| crystal | symmetry | case | functional | remark | result |
|---|---|---|---|---|---|
| rhombohedral barium titanate | - | hydrogen substituting for oxygen (HO) | r2SCAN meta-GGA | - | Bader charge of the H atom in charge state +1 -0.65 e |
| bare Mo(110) | - | Cl atom (bonded to Ta, and to Mo of the surface; one of 2 alike) of intact adsorbed TaCl5, coverage 0.89 per nm² | RPBE ΔSCF on r2SCAN+rVV10 geometries | its lab check passed, but had no case like this; at best metastable, as a reacted form is lower | Cl 2p3/2 core-level binding energy relative to E_F (calibrated against one experimental peak) 198.91 eV |
| gas-phase reaction Al(iPr-amd)I2 → Al(CH3)I2 + CH3CH(CH3)NCNCH(CH3)CH3 | - | iPr-amd: N,N'-diisopropylacetamidinate | RPBE//PBE0-D3(BJ) | not checked against measurements | enthalpy change for the reaction at 298 K 190.8 kJ/mol |
| one S atom on free-standing pristine monolayer 1H-WS2 | - | - | rev-vdW-DF2 on r2SCAN+rVV10 geometries | barely checked against measurements | BE at the most stable site (vs. gas-phase atom, positive if bound) 1.98 eV |
| indium gallium zinc oxide | R3m | antimony substituting for zinc (SbZn), modeled as ordered, 1 x 10^20 defects per cm^3 of charge +3, ignoring phonon scattering by free carriers, mean over all directions | r2SCAN + T-matrix and Boltzmann transport | this method missed its lab check on dopants that give free carriers; the defect's scattering is probably a little low; the real, disordered material conducts heat much less well; probably a little high, from the phonon mesh | suppression of the phonon thermal conductivity at 300 K 27 %; additional thermal resistivity at 300 K 15 m K/kW |
| InAl7N8 | Cm | B on Al's site, an ordered alloy, on the 4b site with 4 N neighbours at a mean 1.89 Å, with the pure elements as reservoirs | r2SCAN with HSE06 band edges | not checked against measurements | formation energy with the Fermi level at midgap 2.58 eV; equilibrium charge state for a mid-gap Fermi level 0.00 e |
| shorted SrRuO3(001)/PbTiO3(001)/SrRuO3(001) MFM stack (tetragonal P4mm ferroelectric, SrO electrode termination) | - | 17 cation planes thick, ending in TiO2, cubic perovskite SrRuO3 strained to fit the film, abrupt single-domain model, with Hf in place of all the outermost cations at its top interface | r2SCAN+rVV10 | not checked against measurements | E_up − E_down per unit area 0.37 J m-2 |
| the gas-phase dissociative electron attachment e⁻ + InCl2(OMe) → InCl2⁻ + OCH3 | - | - | CCSD(T)//ωB97X-D3(BJ) | not checked against measurements | thermodynamic threshold (T = 0 K) -0.37 eV |
| tungsten carbide | P-6m2 | randomly distributed B_C substitutional defects, C-site fraction 24%, overall site fraction 11.8/100 | DFT (PBEsol) | - | density of states at the Fermi level 0.29 states/(eV atom) |
| amorphous SiO2 of low density | - | one HCl molecule, at one cell's bottleneck, in a ring of 10 Si and 10 O atoms, centred 2.72 Å from the nearest atom of the undisturbed glass, closest contact H to O 2.35 Å | transition-state theory on r2SCAN+rVV10 | not checked against measurements; the glass is a bond-switching model; may hold only below about 10^5 Pa; uncertain by an order of magnitude or more; a real film may be far more permeable | log₁₀ gas permeability in mol·m/(m²·s·Pa), that cell, dilute limit, 25 °C -13.1 |
| amorphous phase of In-Ga-Zn-O with 3:1:1 cation stoichiometry | - | In atom (bonded to 5 O; 3.94 Å from the defect) at an O vacancy holding one H (charge +1; as H on metal; the missing O was bonded to 2 In and 1 Ga; nearest metals Ga at 1.6 Å, In at 2.2 Å, In at 2.6 Å, In at 3.2 Å and In at 3.6 Å) | r2SCAN meta-GGA | not checked against measurements; a learned potential made the glass; without the cell's charged background, about 0.2 eV higher per unit of positive charge; with the core hole its sign may differ | In 1s binding energy shift in the initial-state approximation, relative to the In mean in the pristine film -0.12 eV; initial-state indium 1s core-electron binding energy minus that of the same atom without the defect 0.09 eV |
| Hf0.5Zr0.5O2:Ge (polar orthorhombic, Pca2_1) with Ge on 3.12% of cation sites and 1.56% of O sites vacant, the vacancies uncompensated | - | 0 GPa, Zr16Hf15GeO63 quasirandom supercell, single configuration | DFT-LDA | not checked against measurements | bulk modulus K (VRH) 215 GPa; G_H 108 GPa |